Simulation summary

We ran PBE on Na2LaLuS4 (space group C2/m) and found that its mean distance from the Na site to its 6 nearest neighbours is 2.969 Å.

We ran PBEsol on double perovskite NaLa2TaO6 and found that its mean distance from the Na site to its 6 nearest neighbours is 2.345 Å.